Computed values

Calculations on the gas-phase reaction Ru(C2H5)Cp(CO) + Si(OH)2(OSiH3)2 → RuH(OSi(OH)(OSiH3)2)(C2H5)Cp(CO) (second reactant: a molecular model of a geminal silanol; surface modeled: silica) with transition-state theory with Eckart tunneling on PBE0-D3(BJ)//ωB97X-D3(BJ) (remark: not checked against measurements) yield a log10 of the rate constant in cm³ molecule⁻¹ s⁻¹ (100 °C, high-pressure limit) of -26.0, a log10 of the rate constant in cm³ molecule⁻¹ s⁻¹ (200 °C, high-pressure limit) of -24.2, a log10 of the rate constant in cm³ molecule⁻¹ s⁻¹ (300 °C, high-pressure limit) of -23.0 and a log10 of the rate constant in cm³ molecule⁻¹ s⁻¹ (400 °C, high-pressure limit) of -22.1.
With r²SCAN on r²SCAN+rVV10 geometries, we obtain for a Cl atom (in Cl4Ta; bonded to Ta, and to Ir of the surface; Cl-Ta 2.79 Å, Cl-surface Ir 2.37 Å) of reacted TaCl5 (split into Cl4Ta (on Ir and O) and Cl (on Ir)) on Ir(111) surface with a 1/4 ML (2×2) oxygen overlayer in fcc hollow sites (adsorbed at a surface density of 0.98 × 10¹⁴ per cm²) (remark: other products may be lower) a Bader charge of Cl (ground state) of -0.45 e, a Bader charge of Cl (with the core hole, counting its charge) of 0.02 e and an adsorbate's gain of Bader electrons with the core hole (which overstates the charge transfer) of 0.68.
With r²SCAN, we obtain for an O atom (bonded to 3 In and 1 Ga; 3.15 Å from the defect) at an O vacancy (charge +2; the missing O was bonded to 1 In, 1 Ga and 1 Zn; nearest metals Ga at 2.2 Å, In at 2.3 Å, Zn at 2.3 Å, Zn at 2.7 Å and Zn at 3.2 Å) in amorphous InGaZnO4 (cooled at 3 K/ps) (remark: such values missed their lab check; a learned potential made the glass) a quadrupole coupling C_Q of ¹⁷O of -2.08 MHz and a field-gradient asymmetry η of 0.56.
With GGA-PBEsol, we obtain for Cu4 Ge2 Hf3 (space group P$\bar{6}$2m) (r²SCAN geometry) a product ρλ of resistivity and mean free path (constant mean free path, along a) of 28.8 ×10⁻¹⁶ Ω m², a product ρλ of resistivity and mean free path (constant mean free path, along c) of 31.1 ×10⁻¹⁶ Ω m² and a product ρλ of resistivity and mean free path (constant mean free path, from the conductivity's mean over directions) of 29.5 ×10⁻¹⁶ Ω m².
Calculations on the gas-phase dissociative electron attachment e⁻ + IrCp2 → IrCp⁻ + Cp with PBE0-D3(BJ)//ωB97X-D3(BJ) (remark: not checked against measurements) yield a thermochemical threshold energy at 0 K of 3.46 eV.
With r²SCAN on r²SCAN+rVV10 geometries, we obtain for a surface Cu atom (bonded to 9 Cu, and to N of the adsorbate; 0.1 Å above the adsorbate-free surface's top heavy atom) beside intact adsorbed NH3 on clean (111) surface of copper (adsorbed at a surface density of 1.14 × 10¹⁴ per cm²) a Bader charge of Cu (ground state) of 0.17 e and a Bader charge of Cu (with the core hole, counting its charge) of 0.67 e.
With optB88-vdW//rev-vdW-DF2, we obtain for the reaction MoCp(CO)2(NO)(g) + 3 O2(g) → Mo(s) + 3 CO2(g) + HCN(g) + 3 CO(g) + 2 H2(g) (remark: this method missed its lab check, putting depositions too far uphill) an electronic reaction energy of -9.12 eV, a reaction free energy with each gas at 1 bar (200 °C) of -12.90 eV, a reaction free energy with each gas at 1 bar (300 °C) of -13.58 eV and a reaction free energy with each gas at 1 bar (400 °C) of -14.26 eV.
With HSE, we obtain for interstitial F in wurtzite gallium nitride (charge 0, spin 1/2, about Cs symmetry, nucleus: N with 4 Ga at 1.93 to 1.97 Å, 2.72 Å from the atom with the most spin) (remark: this charge is never the stable one) an isotropic ¹⁴N hyperfine coupling a of 14.7 MHz, an axial ¹⁴N hyperfine coupling b (A∥ = a + 2b) of 4.30 MHz, a quadrupole coupling eQVzz/h of ¹⁴N of 0.26 MHz, a field-gradient asymmetry η of 0.28, a net spin on the atom (in its Voronoi cell) of 0.078 electrons and a net s spin on the atom (in its PAW sphere) of 0.006 electrons.
Calculations on gaseous [Hf(SiH3)4]2 with PBE0-D3(BJ) yield a dipole moment of 4.06 D, a HOMO energy of -5.87 eV, a theoretical HOMO-LUMO gap of 2.83 eV, a zero-point energy of 524.2 kJ/mol, a standard entropy at 298 K of 675 J/(mol K) and a harmonic wavenumber of the strongest infrared band of 839 cm-1.
Calculations on Si nitride Si-N bond cleavage by OH⁻ (Si(NH$_2$)$_3$-NH$_2$ cluster, aqueous phase) (explicit solvation by 3 further H2O, 1 mol dm⁻³ etchant, by an associative mechanism) with ωB97M-V/C-PCM//B3LYP-D4 (remark: this method missed its lab check; in ωB97M-V/SMD it lies below a neighboring minimum, so is no barrier from that side) yield a Gibbs energy of the third transition state relative to the separated reactants (Si-N breaks and H transfer, 25 °C) of 42.0 kJ/mol.
Calculations on the argon–scandium neutral-atom pair in isolation (lowest-lying state found, measured from the free-atom dissociation limit) with scalar-relativistic PBE0 (remark: not checked against measurements) yield an interaction energy (3 Å apart) of 0.193 eV, an interaction energy (3.25 Å apart) of 0.114 eV and an interaction energy (3.5 Å apart) of 0.062 eV.
With PBE0-D3(BJ)/SMD//B3LYP-D4, we obtain for Si–O bond cleavage in Si(OSiH$_3$)(OH)$_2$-OH (a cluster model of SiO$_2$) by F⁻ in aqueous solution (explicit solvation by 3 further H2O, 1 mol dm⁻³ etchant, by an associative mechanism) (remark: this method missed its lab check; the change with temperature is unreliable) a log10 of the Eyring rate per bond in s⁻¹ (80 °C, 1 mol/L of etchant) of -0.5.
With optB88-vdW//rev-vdW-DF2, we obtain for C$_2$H$_6$ adsorbed on Si-terminated t-WSi$_2$(112) (remark: the same calculation in rev-vdW-DF2 missed its lab check) an adsorption energy (negative if bound) of -0.29 eV and a formation energy (against CH4(g) and H2(g)) of 0.42 eV.
With RPBE//r²SCAN+rVV10, we obtain for the reaction OH(surface) + HCl(g) → Cl(surface) + H2O(g) on hydroxylated m-HfO$_2$($\bar{1}$11) [2.3 terminal + 2.3 bridging OH nm⁻², 0.8 OH nm⁻² → Cl] (simulation cell with a 1.31 nm² cross-section parallel to the surface) (remark: not checked against measurements) a mean reaction energy (from zero up to this coverage) of -0.24 eV.
With r²SCAN ΔSCF on r²SCAN+rVV10 geometries, we obtain for a C atom (bonded to 3 H and N; one of 4 alike) of intact adsorbed SiMe2(NMe2)2 on bare C54-TiSi2(001) (coverage 0.64 per nm²) (remark: not checked against measurements; the thin slab distorts; the surface is metastable, as it has a lower form) a core-level C 1s binding-energy shift (relative to C bonded to 3 H and N in gaseous SiMe2(NMe2)2, after adding the adsorbate-free surface's work function) of -0.94 eV, an initial-state part of the C 1s shift (relative to C bonded to 3 H and N in gaseous SiMe2(NMe2)2, after adding the adsorbate-free surface's work function) of 1.23 eV and a final-state (screening) part of the C 1s shift (relative to C bonded to 3 H and N in gaseous SiMe2(NMe2)2, after adding the adsorbate-free surface's work function) of -2.17 eV.
With HSE, we obtain for a Ga vacancy containing extra H near the interface of amorphous HfO$_2$ on amorphous InGa$_3$Zn$_2$O$_8$ (z = 3.0 Å into amorphous InGa$_3$Zn$_2$O$_8$, with z = 0 at interface 1) (remark: one site in one model) a net spin moment (charge state -2) of 0.00 μB, a length of the H atom's shortest bond, to O (charge state -2) of 0.997 Å and an intrinsic atomic orbital (IAO) charge of the H atom (charge state -2) of 0.38 e.
Calculations on the reaction CH3C(O)O* → CH2C(O)O* + H* on Rh(211) with harmonic transition-state theory on optB88-vdW//rev-vdW-DF2 (remark: the same calculation in rev-vdW-DF2 missed its lab check on barriers) yield a log10 of the forward rate constant in s⁻¹ (200 °C) of 1.0, a log10 of the forward rate constant in s⁻¹ (300 °C) of 2.9, a log10 of the forward rate constant in s⁻¹ (400 °C) of 4.2 and a log10 of the backward rate constant in s⁻¹ (300 °C, per site at unit coverages) of 6.1.
With r²SCAN+rVV10, we obtain for the ligand transfer F* + AlCl(CH3)2 → Cl* + AlF(CH3)2, which hands Cl to a top Ga atom (originally bonded to 3 F and 2 O; already with 1 Cl in place of as many F) on F-terminated β-Ga$_2$O$_3$(010) (11.6 F/nm²) (simulation cell with a 1.37 nm² cross-section parallel to the surface) (remark: the surface is metastable, as it has a lower form) a Cl-Ga distance at the transition state (a bond that the reaction forms) of 2.27 Å, a Al-F distance at the transition state (a bond that the reaction forms) of 1.76 Å, a Al-Cl distance at the transition state (a bond that the reaction breaks) of 2.86 Å and a lower bound on the transition state's imaginary frequency of 154 cm-1.
Calculations on the reaction F* + H* → HF(g) (recombinative desorption) at an atom of a step's edge and a top atom bonded to it (C-F and Si-H) on stepped 4H-SiC(0001) surface with bilayer steps, H-terminated except at the reaction site (cell cross-section 2.62 nm² parallel to the surface) with rev-vdW-DF2//r²SCAN+rVV10 (remark: not checked against measurements) yield a reaction energy (to the separated products) of 1.37 eV, a reaction energy (to the adsorbed products, before desorption) of 0.78 eV and a desorption energy of the gaseous product of 0.59 eV.
With B3LYP-D4/C-PCM with no outer waters, we obtain for the aqueous [Si(C$_6$H$_5$O$_3$)(OH)$_4$]⁻ ion (trigonal bipyramidal, singlet, ligand bound by 1 phenolic O; ligand, in any protonation state: maltolate) a O-H bond length of the most positive H of 0.967 Å, a zero-point energy of 421.3 kJ/mol and a coordination number of Si of 5.
With scalar-relativistic ωB97M-V, we obtain for the boron–sodium neutral-atom pair in isolation (lowest-lying state found, measured from the free-atom dissociation limit) (remark: not checked against measurements) an interaction energy (0.05 Å apart) of 11365.1 eV, an interaction energy (0.07 Å apart) of 7280.7 eV, an interaction energy (0.1 Å apart) of 4361.5 eV, an interaction energy (0.125 Å apart) of 3070.2 eV, an interaction energy (0.15 Å apart) of 2257.7 eV and an interaction energy (0.2 Å apart) of 1343.9 eV.
With scalar-relativistic ωB97M-V, we obtain for the oxygen–vanadium neutral-atom pair in isolation (lowest-lying state found, measured from the free-atom dissociation limit) (remark: not checked against measurements) an interaction energy (0.125 Å apart) of 9193.7 eV, an interaction energy (0.15 Å apart) of 6716.6 eV, an interaction energy (0.2 Å apart) of 3870.9 eV, an interaction energy (0.25 Å apart) of 2401.3 eV, an interaction energy (0.3 Å apart) of 1587.1 eV and an interaction energy (0.35 Å apart) of 1107.3 eV.
Calculations on an In atom (bonded to 6 O; 3.36 Å from the defect) at interstitial H (charge -1; as H on metal; nearest metals Zn at 1.8 Å, In at 1.8 Å, Ga at 2.5 Å, Ga at 3.1 Å and In at 3.2 Å) in amorphous In-Ga-Zn oxide (In:Ga:Zn = 2:2:1) with HSE06 on r²SCAN geometries (remark: such values missed their lab check, which had only other elements; a learned potential made the glass; usually not the lowest form at this charge) yield a quadrupole coupling C_Q of ¹¹⁵In of 136 MHz.
With HSE06 on r²SCAN geometries, we obtain for 4H-SiC (P63mc) doped with tin to 1.3×10²¹ cm⁻³ (2.78% of the carbon sites) (neutral dopants periodically arranged on hexagonal sites (4 Si neighbors, symmetry 3m), undoped lattice constants from r2SCAN, SOC omitted) (remark: not checked against measurements; another form is close in energy, and other methods may prefer it) a shift of the conduction band edge on doping (aligned at the host's cores) of -0.071 eV, a spectral weight kept by the conduction band edge of 93 % and a share of the conduction band edge on Sn of 5.2 %.